Calculated properties

| crystal | space group | method | remark | energy relative to the composition-weighted average of Pt3Pd2Ni3Si4 and Ir3Pd2Ni3Si4 in their Pm forms [meV/atom] |
|---|---|---|---|---|
| IrNi3Pd2Pt2Si4 | No. 6 | optB86b-vdW | doubtful: it includes the strain energy of another functional's geometry | -11.19 |